Computed values

We ran PET-MAD-S 1.6 (machine-learned potential) on the (010) surface of Au2Ag7Ga2 (C2/m) (8.0 Å film) and found that its surface energy per unit area is 1.11 J/m2. When HfSe (100) (I4_1md, no. 109) (thickness t = 8.8 Å) is calculated with r2SCAN+rVV10, the surface energy per unit area is 1.71 J/m2. We ran HSE06 on the (110) surface of CaZn2Al2 (P4/nmm) (6.2 Å film) (remark: doubtful: it includes the strain energy of another functional's geometry) and found that its surface energy per unit area is 1.06 J/m2. When GaCd2AgSe4 (010) (Cm, no. 8) (thickness t = 4.2 Å) is calculated with HSE03 (remark: doubtful: it includes the strain energy of another functional's geometry), the surface energy per unit area is 0.19 J/m2. When GaZn3Cu (010) (Cmcm, no. 63) (thickness t = 11.5 Å) is calculated with PBEsol, the surface energy per unit area is 1.11 J/m2. We ran PBEsol on Bi2SnHg (110) (Fm-3m, no. 225) (thickness t = 5.4 Å) and found that its surface energy per unit area is 0.26 J/m2. We ran mBEEF on the (11-20) surface of ZnGa4As4S (R3m) (6.0 Å film) (remark: doubtful: it includes the strain energy of another functional's geometry) and found that its surface energy per unit area is 0.66 J/m2. We ran PBEsol on AgPdMgSr (11-20) (R3m, no. 160) (thickness t = 11.5 Å) and found that its surface energy per unit area is 0.87 J/m2. We ran PBEsol on the (110) surface of NbW3Mo2 (Imma) (4.0 Å film) and found that its surface energy per unit area is 3.42 J/m2. We ran PBEsol on Pd2BaGeAs (100) (I4/mmm, no. 139) (thickness t = 6.6 Å) and found that its surface energy per unit area is 1.03 J/m2. When the (110) surface of MgZnSi2O6 (C2/c) (12.9 Å film) is calculated with SevenNet-l3i5 (machine-learned potential), the surface energy per unit area is 0.83 J/m2. We ran MACE-MPA-0 (machine-learned potential) on Nb5Ta2 (0001) (R-3m, no. 166) (thickness t = 13.3 Å) and found that its surface energy per unit area is 2.78 J/m2. When the (11-20) surface of YZrHCl (R3m) (3.5 Å film) is calculated with PBEsol, the surface energy per unit area is 1.06 J/m2. We ran PBEsol on RhNaRb2Cl6 (10-10) (P-3m1, no. 164) (thickness t = 18.0 Å) and found that its surface energy per unit area is 0.10 J/m2. When CdLiCsO2 (010) (P-1, no. 2) (thickness t = 11.2 Å) is calculated with BLYP+D3(BJ) (remark: doubtful: it includes the strain energy of another functional's geometry), the surface energy per unit area is 0.91 J/m2. We ran r2SCAN+rVV10 on trigonal dilithium hexafluorozirconate (10-10) (thickness t = 12.9 Å) and found that its surface energy per unit area is 0.47 J/m2. We ran r2SCAN on Al2Cu3Ag2 (001) (C2/m, no. 12) (thickness t = 13.8 Å) and found that its surface energy per unit area is 1.10 J/m2. When ZnCoFe (100) (I4mm, no. 107) (thickness t = 11.4 Å) is calculated with HSE06 (remark: doubtful: it includes the strain energy of another functional's geometry), the surface energy per unit area is 1.78 J/m2. We ran PBEsol on CuZrHfSi4 (001) (Cmcm, no. 63) (thickness t = 3.7 Å) and found that its surface energy per unit area is 1.79 J/m2. When SnCu5 (100) (Cmmm, no. 65) (thickness t = 3.8 Å) is calculated with PBEsol, the surface energy per unit area is 1.37 J/m2. We ran r2SCAN on GaZn4Zr5 (110) (P4/mmm, no. 123) (thickness t = 8.7 Å) (remark: doubtful: it includes the strain energy of another functional's geometry) and found that its surface energy per unit area is 1.62 J/m2. We ran PET-OMAD-S (machine-learned potential) on AuPtCaSr (110) (F-43m, no. 216) (thickness t = 10.2 Å) and found that its surface energy per unit area is 0.53 J/m2. We ran BLYP on InTa3 (110) (P4/mmm, no. 123) (thickness t = 7.2 Å) (remark: doubtful: it includes the strain energy of another functional's geometry) and found that its surface energy per unit area is 1.42 J/m2. We ran PBEsol on ZnCu6 (11-20) (R-3, no. 148) (thickness t = 10.1 Å) and found that its surface energy per unit area is 1.85 J/m2.